Calculated properties

Ni2Cu5Al in P4/mmm, spin-orbit: if heavy
functional: r²SCAN
line resistivity at 8 nm linewidth and 300 K (square cross-section, r2SCAN with any spin-orbit coupling correction): 15.4 μΩ-cm

WLiSbO<sub>6</sub> in R3, rhombohedral
functional: r²SCAN
mass density: 6.73 g cm⁻³
signed distance to the hull of all other phases (positive above): 53 meV/atom
crystal binding energy relative to isolated atoms: 5.25 eV per atom